Simulation summary

Formula; Space group; Case; Method; Remark; Result
YMnTe3; Cmcm; -; HSE06+D3; the magnetic order is undecided; "max. atomic moment 4.25 Bohr magnetons; Js 0.36 T; energy gain of the FM state over the most stable alternative spin configuration 50 meV per magnetic atom"
Mg3Co2Zn; Fd-3m; -; r²SCAN+rVV10; -; net magnetization 0.00 μB/atom
Fe5GeSi4; R-3m; -; r²SCAN; -; K0 255 GPa
NiAlGe2; P-3m1; -; r²SCAN; -; V/N 17.5 A^3/atom
NiPt; Pm-3m; -; PBEsol; -; V/N 12.8 A^3/atom
NaMoO2; I41/amd; -; r²SCAN+U; -; net magnetization 0.00 μB/atom
Ti3Ru8B6; Pbam; no spin; r²SCAN; -; E_f -0.62 eV atom⁻¹
NiPd2CuAu4 (113) surface; P4/mmm; -; PBEsol; -; work function φ 5.20 eV
LaCuS2; P3m1; -; r²SCAN; -; net magnetization 0.00 μB/atom
Ag4NiTe4; P21/c; -; r²SCAN+rVV10; -; E_f -0.07 eV atom⁻¹
Mg17Ni8Al8SiO17; P4/mmm; double counting: following, bands: pbesol, kelvin: 600; PBEsol+DMFT at 600 K; -; magnetic-ion PDOS normalized to the total DOS at the poorer DMFT gap edge (0 when the gap is absent or determined by a wide band) 0.00 %
NiAs-type titanium arsenide; -; non-spin-polarized; r²SCAN+rVV10; -; E_f -1.07 eV atom⁻¹
CuMgAlTe3; P21/c; -; r²SCAN+rVV10; -; E_f -0.53 eV atom⁻¹
MgVCoPd5; P4/mmm; -; PBEsol; -; E_f -0.37 eV atom⁻¹
FeCuGe; Pbcm; -; r²SCAN; -; "max. atomic moment 2.75 Bohr magnetons; Js 0.00 T; magnitude of the spin polarisation of the Fermi-level density of states 0.00 %; energy gain of the FM state over the most stable alternative spin configuration -67 meV per magnetic atom"
SrRuO4; P21/c; -; r²SCAN; -; calculated energy band gap 1.17 eV
Cu2PdGeO5; P-1; -; r²SCAN+U; -; E_f -1.14 eV atom⁻¹
CaCoH3; Pm-3m; -; r²SCAN; -; K0 91 GPa
Cr3ZnN; P-4m2; -; r²SCAN; -; "max. atomic moment 2.52 Bohr magnetons; Js 0.00 T; magnitude of the spin polarisation of the Fermi-level density of states 0.00 %; energy gain of the FM state over the most stable alternative spin configuration -276 meV per magnetic atom"
K4Mg2OsTaO6F6; P3m1; -; r²SCAN+rVV10; -; "max. atomic moment 0.77 Bohr magnetons; Js 0.00 T"
Ba2PF; P21/c; -; r²SCAN; -; E_f -2.34 eV atom⁻¹
vanadium(III) oxybromide (VOBr); Pmmn; -; r²SCAN+rVV10; -; "max. atomic moment 1.49 Bohr magnetons; Js 0.00 T; energy gain of the FM state over the most stable alternative spin configuration -14 meV per magnetic atom"
Bi2MoO5; P1; -; r²SCAN+rVV10; -; net magnetization 0.00 μB/atom
Tl3SrBiTe4; Cm; -; r²SCAN+rVV10; -; K0 20 GPa